| crystal | symmetry | case | theory | formation enthalpy [eV] |
|---|---|---|---|---|
| Sn2Si7C | R3m | neutral tin vacancy (next to 3 C and 1 Si), relative to the pure elements, supercell of 40 atoms | r2SCAN | 3.9 |